Within r2SCAN, rhombohedral Na2UTiO6 [R3] is found to have an elastic stiffness C15 of -6.8 GPa.
monoclinic Y4Ni2Zn3 [P2/m] was studied in r2SCAN, where its number of electrons in occupied 4d states per Y atom equals 2.4, its DOS-weighted average of E − E_F over occupied Y 4d states equals -1.91 eV, its number of electrons in occupied 3d states per Ni atom equals 8.9, its DOS-weighted average of E − E_F over occupied Ni 3d states equals -2.03 eV, its number of electrons in occupied 3d states per Zn atom equals 9.9 and its DOS-weighted average of E − E_F over occupied Zn 3d states equals -7.18 eV.
Within r2SCAN, orthorhombic GdY2Mg3Pd2Ag [Amm2] is found to have an average Bader charge of Gd of 1.34 e, an average Bader charge of Y of 1.56 e, an average Bader charge of Mg of 1.28 e, an average Bader charge of Pd of -2.68 e and an average Bader charge of Ag of -2.95 e.
Within r2SCAN+rVV10, monoclinic Cs6AlSb3 [P21/m] is found to have an n-type DOS effective mass of 0.55 m₀, an effective density of states in the conduction band at 300 K of 1e+19 cm⁻³, an energy separation to the next conduction band of 0.11 eV, a valence-band hole effective mass of 1.5 m₀, a m_h* (DOS) of 1.2 m₀ and a N_V (300 K) of 3.5e+19 cm⁻³.
Within r2SCAN, Sc5ON4 [Immm] is found to have an elastic stiffness C44 of 165 GPa, an elastic stiffness C55 of 153 GPa and an elastic stiffness C66 of 167 GPa.
Within r2SCAN+U, monoclinic CsFeP2O7 [P21/c] is found to have an n-type DOS effective mass of 18 m₀, an effective density of states in the conduction band at 300 K of 1.9e+21 cm⁻³, a spacing of the two lowest conduction bands in the spin channel of the CBM of 0.00 eV, a valence-band hole effective mass of 12 m₀, a m_h* (DOS) of 8.7 m₀ and a N_V (300 K) of 6.4e+20 cm⁻³.
La3YO [Pm-3m] was studied in r2SCAN+rVV10, where its CIELAB lightness L* equals 86, its redness (a*) equals 0.00, its b* (CIELAB color) equals 5 and its metric chroma C*_ab equals 5.
hexagonal Mg2Sn3O8 [P63mc] was studied in HSE06, where its calculated smallest direct gap equals 3.96 eV, its calculated SOC-corrected band gap equals 3.96 eV and its calculated SOC-corrected minimum direct gap equals 3.96 eV.
trigonal Rb3BaMg2H9 [P-3m1] was studied in r2SCAN, where its r2SCAN E_g w/o SOC equals 2.84 eV.
Within r2SCAN+rVV10, triclinic C8H8N8S2Zn [P-1] is found to have a volume per atom of 11.7 Å³ per atom.
tetragonal TaNi8 [I4/mmm] was studied in r2SCAN, where its compression modulus equals 228 GPa.
SrPd3Si2 [C2/m] was studied in r2SCAN, where its formation energy from the elements equals -0.74 eV atom⁻¹.